the Ni-Pt-Cu compound Ni2Pt2Cu3 (C2/m, #12) was studied in DFT (r2SCAN) (remark: metallic, and in good metals electrons carry most of the heat), where its bulk over shear modulus equals 2.85, its longitudinal sound speed equals 4.72 km/s, its transverse sound speed equals 2.31 km/s, its mean sound speed equals 2.59 km/s, its Debye temperature equals 333 K and its minimum lattice thermal conductivity equals 0.97 W/(m K).

Within DFT (r2SCAN), strontium indium oxide (Sr3In2O6) (I4/mmm, #139) is found to have an electrons per atom (filled shells, In 5s) of 0.6, a band centre from the valence band top (filled shells, In 5s) of -5.18 eV, an electrons per atom (filled shells, In 5p) of 0.8, a band centre from the valence band top (filled shells, In 5p) of -2.95 eV, an electrons per atom (filled shells, O 2p) of 5.2 and a band centre from the valence band top (filled shells, O 2p) of -1.76 eV.

lanthanum yttrium nitride (LaY5N6) (C2/m, #12) was studied in DFT (r2SCAN), where its elastic constant (C44) equals 111 GPa, its elastic constant (C55) equals 112 GPa, its elastic constant (C66) equals 112 GPa, its elastic constant (C15) equals 1.9 GPa, its elastic constant (C25) equals -3.4 GPa and its elastic constant (C35) equals -0.7 GPa.

lithium actinium titanium oxide (LiAc4Ti3O12) (P-1, #2) was studied in r2SCAN+U, where its electron density of states mass equals 3.5 m_e, its effective density of conduction states at 300 K equals 1.6e+20 per cm³, its distance to the next conduction band of its spin equals 0.03 eV, its hole mass equals 4.9 m_e, its hole density of states mass equals 7.0 m_e and its effective density of valence states at 300 K equals 4.7e+20 per cm³.

Within r2SCAN+U, triclinic V2CoO6 is found to have an other spins edge below the valence band top of 0.21 eV and an other spins edge above the conduction band bottom of 0.08 eV.

Within DFT (r2SCAN), the Hf-Nb-Zn compound Hf3NbZn8 (R3m, #160) is found to have a sizes of spin moments (with spin-orbit coupling, Nb) of 0.67 μB.

Within DFT (r2SCAN), Ba3MgIrO6 (R-3c) is found to have a magnetic moment of 0.09 μB per atom.

Ag2PbPuBr8 (P-1) was studied in r2SCAN+U, where its energy above hull equals 29 meV/atom and its density equals 5.39 g/cm³.

copper titanium sulfide (Cu3TiS4) (P-43m, #215) was studied in DFT (r2SCAN), where its field gradient Vzz (Cu) equals -0.78 ×10²¹ V/m², its field gradient's asymmetry (Cu) equals 0.00, its quadrupole coupling size (Cu) equals 4.13 MHz, its highest NQR line (Cu) equals 2.07 MHz, its field gradient Vzz (Ti) equals 0.00 ×10²¹ V/m² and its field gradient Vzz (S) equals -3.30 ×10²¹ V/m².

Within DFT (r2SCAN), the Pd-Ag-Al compound Pd12AgAl3 (P4/mmm, #123) is found to have a volume of 14.8 Å³ per atom.

CaMg4Ir (Pmma) was studied in DFT (r2SCAN), where its states at Fermi level with spin-orbit coupling equals 0.49 per eV per atom and its cohesive energy with spin-orbit coupling equals 2.81 eV/atom.

Within DFT (r2SCAN), the Ti-Pd-Al compound TiPd6Al5 (Immm, #71) is found to have a wavelength (dip in reflectance) of 400 nm and a reflectance (dip in reflectance) of 30 %.